Computed values

crystal  symmetry  method  remark  result
Ag3WO3F3  R3  r²SCAN  signs depend on the cell's orientation  r33 7.06 pm/V; r51 -3.59 pm/V; r22 2.38 pm/V; r13 1.47 pm/V; r11 -0.70 pm/V; r41 0.62 pm/V
Ag2CuAsO4  No. 1  r²SCAN  signs depend on the cell's orientation  r23 -4.56 pm/V; r61 -4.00 pm/V; r63 -3.60 pm/V; r33 -3.35 pm/V; r52 -3.34 pm/V; r21 2.55 pm/V
Mg4P6N12Se  No. 217  r²SCAN  signs depend on the cell's orientation  r41 -0.87 pm/V
BaNb2F12  No. 1  r²SCAN  signs depend on the cell's orientation  r22 2.83 pm/V; r12 -2.22 pm/V; r61 -1.97 pm/V; r53 -0.83 pm/V; r42 -0.82 pm/V; r51 -0.73 pm/V